Task: estimate the DFT (PBEsol) result for Ruddlesden-Popper Sr2ZrO4 ((001) film at -2% biaxial strain, space group Pbca, the ideal Ruddlesden-Popper cell's axes a ≤ b, single domain at 0 K and fixed strain) (remark: not checked against measurements).
Answer: lowest principal static permittivity 15.1, middle principal static permittivity 24.6 and highest principal static permittivity 34.9

Task: estimate the DFT (PBEsol) result for a perovskite CaTiO3 supercell of 8 formula units with 2 Ti replaced by Ta and 1 Ca removed (lowest arrangement found, stress-free, space group P1, pseudocubic axes a ≤ b ≤ c, single domain at 0 K and fixed strain) (remark: the same calculation in r2SCAN+rVV10 missed its lab check; the cell is polar, so this may be a frozen ferroelectric's response; r2SCAN+rVV10 overestimates undoped CaTiO3's permittivity).
Answer: lowest principal static permittivity 54.0, middle principal static permittivity 122 and highest principal static permittivity 134

Task: estimate the r²SCAN+rVV10 with PBEsol's Born charges and ε∞ result for an anatase cell of 8 TiO2 units in which aluminum replaces 2 of the titanium atoms and fluorine replaces 2 of the oxygen atoms (lowest arrangement found, stress-free, space group P2221, the ideal anatase cell's axes a ≤ b, single domain at 0 K and fixed strain) (remark: this method missed its lab check).
Answer: lowest principal static permittivity 14.3, middle principal static permittivity 35.7 and highest principal static permittivity 37.9

Q: What does r²SCAN+rVV10 with PBEsol's Born charges and ε∞ give for rutile TiO2 with 2 Al for Ti and 1 O vacancy in 16 formula units (lowest arrangement found, (110) film at 0% biaxial strain, space group Fmm2, the ideal rutile cell's axes a ≤ b, single domain at 0 K and fixed strain) (remark: this method missed its lab check; functionals disagree on whether it's polar; for one orientation of the dopants; the cell is polar, so this may be a frozen ferroelectric's response; undoped rutile TiO2 comes out much too soft)?
A: The lowest principal static permittivity is 63.2, the middle principal static permittivity is 128 and the highest principal static permittivity is 930.

Q: What does DFT-LDA give for a perovskite cell of 4 SrTiO3 units with 1 of its titanium atoms replaced by zirconium ((111) film clamped to the lattice of SrRuO3, space group P1, pseudocubic axes a ≤ b ≤ c, single domain at 0 K and fixed strain) (remark: the same calculation in r2SCAN+rVV10 missed its lab check; a very soft mode makes the permittivity uncertain normal to the film; functionals disagree over twofold along one direction; for one orientation of the dopants; the cell is polar, so this may be a frozen ferroelectric's response; omits the quantum motion that keeps real SrTiO3 non-polar)?
A: The lowest principal static permittivity is 62.0, the middle principal static permittivity is 190 and the highest principal static permittivity is 369.

Task: estimate the DFT-LDA result for a coherent periodic TiO2/SiO2 multilayer in the anatase structure with (100)-oriented layers (1 and 1 cation planes in turn, stress-free, space group P21/m, the ideal anatase cell's axes, single domain at 0 K and fixed strain) (remark: the same calculation in r2SCAN+rVV10 missed its lab check).
Answer: lowest principal static permittivity 10.2, middle principal static permittivity 14.8 and highest principal static permittivity 15.9

Task: estimate the DFT-LDA result for a rocksalt SrO/BaO (110) superlattice (3 and 1 cation planes in turn, stress-free, space group Pmmm, pseudocubic axes a ≤ b, single domain at 0 K and fixed strain) (remark: not checked against measurements).
Answer: lowest principal static permittivity 28.3, middle principal static permittivity 30.9 and highest principal static permittivity 57.8

Q: What does DFT-LDA give for a perovskite cell of 8 SrTiO3 units with 4 of its strontium atoms replaced by calcium (one quasi-random cell, (001) film clamped to the lattice of SrMoO3, space group Pm, pseudocubic axes a ≤ b, single domain at 0 K and fixed strain) (remark: the same calculation in r2SCAN+rVV10 missed its lab check; the perovskite cell's tilts and polarity may come from its cation order; for one orientation of the dopants; the cell is polar, so this may be a frozen ferroelectric's response; omits the quantum motion that keeps real SrTiO3 non-polar)?
A: The lowest principal static permittivity is 28.7, the middle principal static permittivity is 52.1 and the highest principal static permittivity is 76.8.

Q: What does DFT (PBEsol) give for rutile TiO2 with 1 Ce for Ti in 8 formula units (stress-free, space group Cm, the ideal rutile cell's axes a ≤ b, single domain at 0 K and fixed strain) (remark: the same calculation in r2SCAN+rVV10 missed its lab check; functionals disagree on how polar it is; the cell is polar, so this may be a frozen ferroelectric's response; undoped rutile TiO2 comes out much too soft)?
A: The lowest principal static permittivity is 37.4, the middle principal static permittivity is 81.4 and the highest principal static permittivity is 150.

Q: What does DFT (PBEsol) give for CaTiO3 in the perovskite structure with 4 La and 4 Al substituting for Ca and Ti, respectively, per 8 f.u. (one quasi-random cell, stress-free, space group P1, pseudocubic axes a ≤ b ≤ c, single domain at 0 K and fixed strain) (remark: the same calculation in r2SCAN+rVV10 missed its lab check; the perovskite cell's tilts and polarity may come from its cation order; the cell is polar, so this may be a frozen ferroelectric's response; r2SCAN+rVV10 overestimates undoped CaTiO3's permittivity)?
A: The lowest principal static permittivity is 39.5, the middle principal static permittivity is 50.6 and the highest principal static permittivity is 53.2.

Task: estimate the DFT (PBEsol) result for anatase TiO2 with 1 Dy for Ti and 1 Ta for Ti in 8 formula units (lowest arrangement found, stress-free, space group P1, the ideal anatase cell's axes a ≤ b, single domain at 0 K and fixed strain) (remark: the same calculation in r2SCAN+rVV10 missed its lab check; functionals disagree on whether it's polar; the cell is polar, so this may be a frozen ferroelectric's response).
Answer: lowest principal static permittivity 22.5, middle principal static permittivity 58.5 and highest principal static permittivity 60.8

Q: What does DFT (PBEsol) give for perovskite-type SrHfO3 ((111) film at 0% biaxial strain, space group Pnma, pseudocubic axes a ≤ b ≤ c, single domain at 0 K and fixed strain) (remark: not checked against measurements)?
A: The lowest principal static permittivity is 28.0, the middle principal static permittivity is 31.3 and the highest principal static permittivity is 31.6.

Q: What does DFT-LDA give for rutile TiO2 with 2 Ti replaced by Al and 1 oxygen vacancy in a supercell of 16 formula units (lowest arrangement found, (101) film strained 50% of the way to the lattice of IrO2, space group Cm, the ideal rutile cell's axes, single domain at 0 K and fixed strain) (remark: the same calculation in r2SCAN+rVV10 missed its lab check; the rutile cell can't hold a distortion that may lower it; functionals give different space groups; for one orientation of the dopants; the cell is polar, so this may be a frozen ferroelectric's response; undoped rutile TiO2 comes out much too soft)?
A: The lowest principal static permittivity is 59.2, the middle principal static permittivity is 94.8 and the highest principal static permittivity is 386.

Q: What does DFT (PBEsol) give for TiO2 (anatase, 16 f.u.) with Ti partially replaced by 1 Y and 1 Ta (lowest arrangement found, stress-free, space group P1, the ideal anatase cell's axes a ≤ b, single domain at 0 K and fixed strain) (remark: the same calculation in r2SCAN+rVV10 missed its lab check; the cell is polar, so this may be a frozen ferroelectric's response)?
A: The lowest principal static permittivity is 27.2, the middle principal static permittivity is 58.2 and the highest principal static permittivity is 66.3.

Task: estimate the DFT-LDA result for rutile TiO2 codoped with 1 Al_Ti and 1 Ta_Ti per 8 f.u. (lowest arrangement found, stress-free, space group Cm, the ideal rutile cell's axes a ≤ b, single domain at 0 K and fixed strain) (remark: the same calculation in r2SCAN+rVV10 missed its lab check; the cell is polar, so this may be a frozen ferroelectric's response; undoped rutile TiO2 comes out much too soft).
Answer: lowest principal static permittivity 81.5, middle principal static permittivity 92.2 and highest principal static permittivity 143

Q: What does DFT (PBEsol) give for perovskite-type SrTiO3 ((111) film at -1% biaxial strain, space group P1, pseudocubic axes a ≤ b ≤ c, single domain at 0 K and fixed strain) (remark: the same calculation in r2SCAN+rVV10 missed its lab check; a very soft mode makes the permittivity uncertain normal to the film; functionals disagree over twofold along one direction; functionals disagree on whether it's polar; the soft mode is very sensitive to the pseudopotentials; the cell is polar, so this may be a frozen ferroelectric's response; its symmetry isn't settled; omits the quantum motion that keeps real SrTiO3 non-polar)?
A: The lowest principal static permittivity is 438, the middle principal static permittivity is 530 and the highest principal static permittivity is 1010.